Calculated properties

Crystal  Case  Functional  Remark  Result
gas-phase reaction Mg(SMe)2 → Mg(SMe) + SMe  -  r2SCAN-D4//PBE0-D3(BJ)  not checked against measurements  bond dissociation enthalpy at 298 K 293.1 kJ/mol
cleavage of the Si–N bond by aqueous OH⁻ in the Si(CH3)2(NH2)-NHSiH3 cluster model of SiCN  1 M etchant, 3 more waters treated explicitly, associative channel  r2SCAN-D4/SMD//B3LYP-D4  this method missed its lab check; the change with temperature is unreliable; ωB97M-V's Si-N barriers are far below those from measured etch rates  log10 of the Eyring rate per bond in s⁻¹ (80 °C, 1 mol/L of etchant) 0.0
low-density a-InGaZnO4 (ρ = 5.24 g/cm³)  Ga atom (bonded to 4 O; 3.16 Å from the defect) at an O vacancy holding one H (charge -1; as H on metal; the missing O was bonded to 2 Ga and 1 Zn; nearest metals Ga at 2.0 Å, Ga at 2.2 Å, In at 2.6 Å, Zn at 2.6 Å and Ga at 3.3 Å)  LAK on r2SCAN geometries  such values missed their lab check; a learned potential made the glass; it may ionize in a larger cell; metals trap two of the electrons, and in HSE06 such forms are almost never as stable as charge +1; the sign means little, as η is near 1  quadrupole coupling C_Q of ⁷¹Ga 16.7 MHz
gas-phase dissociative electron attachment e⁻ + SeHPh → SeH + Ph⁻  -  r2SCAN-D4//ωB97X-D3(BJ)  not checked against measurements  thermochemical threshold energy at 0 K 2.17 eV
non-crystalline SiO2 with 4.1 surface OH groups per square nanometer  reaction O-[C4H12NSi]* + HfCpCl3 → O-Hf(C5H5)Cl2* + [C4H12NSi]Cl (HfCpCl3 = trichloro(cyclopentadienyl)hafnium) at a full inhibitor layer of bis(dimethylamino)dimethylsilane (bound by SiMe2(NMe2)2 + H* → SiC4H12N* + C2H7N; 2.1 per nm²), less one molecule per cell,, 1.45 nm² periodic slab, gas held at 10 Pa  transition-state theory on rev-vdW-DF2//r2SCAN+rVV10  not checked against measurements; one patch of a glass that a learned potential made; the reference layer relaxed to a lower form; the slab has a lower form; with estimated vibrations  log10 of the rate constant of the reaction from the adsorbed state in s⁻¹ (250 °C) -4.4
gas-phase reaction Se(NMe2)2 + NH3 → Se(NH2)(NMe2) + HNMe2  -  transition-state theory on ωB97M-V  not checked against measurements; the barrier from the reactants' complex may be much higher  log10 of the rate per molecule in s⁻¹ under 100 Pa of the co-reactant (200 °C) -13.9; log10 of the rate per molecule in s⁻¹ under 100 Pa of the co-reactant (300 °C) -11.1; log10 of the rate per molecule in s⁻¹ under 100 Pa of the co-reactant (400 °C) -9.1
slab model of the orthorhombic Pca21 HfO2 (011) surface (free-standing, 8 cation layers)  P_s along c, 1 × (NH2⁻ on the + face, H⁺ on the − face) adsorbed per cell of area 37 Å²  r2SCAN on r2SCAN+rVV10 geometries  not checked against measurements; rough, as the bare film leaves this phase  energy change from the bare film (per pair of charges put on the faces, taking up NH3, negative if favorable) -0.541 eV
O-terminated TiN(111) (1 ML of O on the sites of the next N layer, with H on one third of the O atoms)  C atom (in C2H8N, which has no bond to the surface; bonded to 3 H and N; one of 2 alike) of reacted HNMe2 (turned into C2H8N (with H from the slab, with no bond to the surface)), areal coverage of 1.08 per square nanometer  RPBE ΔSCF on r2SCAN+rVV10 geometries  not checked against measurements; an idealized termination; other products may be lower; the hole is probably overscreened in this small cell; a charge-transfer final state, so the main line may lie higher  core-level C 1s binding-energy shift (relative to C bonded to 3 H and N in gaseous HNMe2, after adding the adsorbate-free surface's work function) -0.37 eV
Al2O3 (amorphous)  one Ne atom, in a ring of 5 Al and 5 O atoms at the bottleneck of a single cell, with a closest contact of 2.17 Å (Ne–Al), centered 1.81 Å from the nearest atom in the unperturbed amorphous structure  PBE0-D3(BJ) on r2SCAN+rVV10 geometries  not checked against measurements; a learned potential made the glass; bonds of the glass change  barrier to permeation (highest point of the easiest path through the glass, relative to the free gas) 3.26 eV; barrier to diffusion (highest point of the easiest path through the glass, relative to the lowest site) 3.11 eV
adsorbed CH3C5H4 layer on iridium (111)  surface cell area 1.61 nm²  RPBE//rev-vdW-DF2  not checked against measurements  mean formation energy per adsorbate (0.6 per nm², against CH4(g) and H2(g)) 6.37 eV; mean formation energy per adsorbate (1.2 per nm², against CH4(g) and H2(g)) 6.49 eV; mean formation energy per adsorbate (1.9 per nm², against CH4(g) and H2(g)) 6.60 eV; mean formation energy per adsorbate (2.5 per nm², against CH4(g) and H2(g)) 6.76 eV; mean formation energy per adsorbate (3.1 per nm², against CH4(g) and H2(g)) 7.35 eV
cyclo[CH(O)CH2CH2CHCHCH]* → cyclo[CH(O)CH2CHCHCHCH]* + H* on Rh(111)  -  harmonic transition-state theory on optB88-vdW//rev-vdW-DF2  the same calculation in rev-vdW-DF2 missed its lab check on barriers  log10 of the forward rate constant in s⁻¹ (200 °C) 7.7; log10 of the forward rate constant in s⁻¹ (300 °C) 8.6; log10 of the forward rate constant in s⁻¹ (400 °C) 9.3; log10 of the backward rate constant in s⁻¹ (300 °C, per site at unit coverages) 7.1
antipolar o-HfO2 (Pbca) with 3.12% Ca cation substitution compensated by 1.56% vacancies on the O sublattice  lattice-matched to the polar phase's (111) plane under +2% biaxial strain, own minimum-energy orientation, cation disorder from a single Hf31CaO63 SQS  DFT-PBEsol  not checked against measurements  shortest edge of the pseudocubic cell 5.055 Å; middle edge of the pseudocubic cell 5.099 Å; longest edge of the pseudocubic cell 5.274 Å
pristine Cu(111) slab  band of the wag of CH2 bonded to C and S (mixed with the rock of CH3 bonded to C; one mode per cell) at the reacting site after the step EtSH → SEt* + H* (EtSH dissociates at a bond to H), cell area 0.9 nm²  DFT-PBEsol  such values missed their lab check in r2SCAN+rVV10; the product may have lower forms  harmonic wavenumber 1188 cm-1
the gas-phase reaction TaF5 + NH3 → TaF4(NH2) + HF  -  r2SCAN-D4//PBE0-D3(BJ)  not checked against measurements  reaction enthalpy at 298 K 60.9 kJ/mol
clean (110) surface of tungsten  MoO2Cl2 adsorbed on a full inhibitor layer of 3-hexyne (bound by hexyne → C6H9* + ½ H2; 3.4 per nm²), 1.48 nm² supercell  transition-state theory on rev-vdW-DF2//r2SCAN+rVV10  not checked against measurements; with estimated vibrations  log10 of the rate constant of molecular desorption in s⁻¹ (250 °C) 12.9
W-substituted Hf0.5Zr0.5O2 in the non-polar orthorhombic Pbcn structure with 6.25% dopant and 3.12% compensating vacancies, both on the cation sublattice  zero stress, one Zr15Hf14W2O64 special quasirandom structure (SQS)  HSE06 on r2SCAN+rVV10 geometries  not checked against measurements  highest filled level relative to the polar Pca21 phase's (aligned at the anions) -0.24 eV; lowest empty level relative to the polar Pca21 phase's (aligned at the anions) 0.04 eV